Simulation summary

Sc2Ru3Al [Cmmm] / vdW-DF3-opt2 / N(E) within ~0.2 eV of E_F 0.840 states/eV per atom
Ag₃In₇Sn₂ [P3m1], neutral interstitial H, simulation box of 36 atoms / DFT (r2SCAN) / N(E) within ~0.4 eV of E_F 0.365 states/eV per atom
SnSiTe₃ [P1̄], Sb dopant on a Te site (site 2 of 3), 1 out of 18 / DFT-LDA (remark: doubtful: it includes the strain energy of another functional's geometry) / substitution energy E_sub 0.81 eV
Ca₂Pt₆Pd₂P [Cm] / DFT (r2SCAN) / N(E) within ~0.4 eV of E_F 0.466 states/eV per atom
Hf₆TiN₇ [R3̄], neutral N vacancy (next to 6 Hf), simulation box of 28 atoms / r2SCAN+SOC / N(E) within ~0.4 eV of E_F 0.343 states/eV per atom
Ge₂SbS₃ [P1̄], neutral Ge vacancy (3-fold site), relative to the pure elements, supercell of 36 atoms / DFT-LDA (remark: doubtful: it includes the strain energy of another functional's geometry) / energy of formation 1.17 eV
CaSe2O5 [C2/c], (001) surface, 8.0 Å film / HISS / calculated VBM–CBM gap 5.86 eV
LaAu₂GaSn [P4/nmm], (100) surface plane, 9.1 Å thick layer / DFT (r2SCAN) / average distance from each atom to its closest neighbor 2.766 Å / vertical distance between the film's topmost and bottommost nuclei 8.000 Å / closest atom–atom distance 2.557 Å
ordered Al₀.₅Ga₀.₅N [P3m1] / DFT (PBEsol) / formation energy per atom -1.07 eV per atom
Fe₃As [P6₃/mmc], (101̄0) surface plane, 13.0 Å thick layer / PBEsol+SOC / N(E) within ~0.2 eV of E_F 0.880 states/eV per atom / highest spin moment of any atom 2.488 μ_B / largest orbital moment magnitude on any atom 0.062 μ_B
Pb2PdCl6 [P21/c], (001) surface, 16.1 Å film / HISS+SOC / IP 7.68 eV
ordered Cs₀.₇₅Na₀.₂₅Te [Immm], (010) surface plane, 9.7 Å thick layer / r2SCAN+D3(BJ) / work function φ 3.55 eV
TiTaSb [I4/mmm], (100) surface, 8.0 Å film / DFT (r2SCAN) / N(E) within ~0.2 eV of E_F 0.803 states/eV per atom
Cu₃TaNbO₈ [P1] / hybrid DFT (HSE06) (remark: not the ground state) / magnetic moment per atom 0.23 μB/atom
LaInAl [Pnma], neutral In vacancy, 24-atom cell, from the pure elements / DFT (r2SCAN) / energy of formation 2.02 eV
VNiGe [P2₁/m], (010) surface plane, 6.1 Å thick layer / r2SCAN+rVV10 / N(E) within ~0.2 eV of E_F 0.880 states/eV per atom
Ta₂WAl [P4/mmm] / vdW-DF3-opt2 / N(E) within ~0.2 eV of E_F 0.566 states/eV per atom / mean Fermi speed 3.704 10⁵ m/s
NaBa₄B₃N₆ [Im3̄m], neutral Na on the Ba site, simulation box of 28 atoms / DFT (PBEsol) / calculated largest energy gap near the Fermi level 2.107 eV / calculated energy gap between occupied and unoccupied states 0.000 eV
MgAu₅Cu₄ [P4/mmm] / DFT (r2SCAN) / formation energy per atom -0.17 eV per atom
MnPdGa₂ [P4/mmm], (110) surface plane, 5.9 Å thick layer / HSE12s (remark: doubtful) / work function φ 4.51 eV
Ba3CaSe4 [Cmmm], As substituting for Se (next to 5 Ba and 1 Ca), 1 in 16 / DFT (PBEsol) (remark: doubtful: two programs disagree under PBEsol) / highest spin moment of any atom 0.546 μ_B
Pd6ZnSi [I4/mmm], (100) surface, 10.1 Å film / hybrid DFT (HSE06) (remark: doubtful: it includes the strain energy of another functional's geometry) / surface energy σ 1.27 J/m²
SrMg₁₁Pt [P1̄] / DFT-LDA / N(E) within ~0.4 eV of E_F 0.498 states/eV per atom
Ca₄FeMn₂C₅ [C2/m] / DFT (r2SCAN) (remark: doubtful) / compression modulus 67 GPa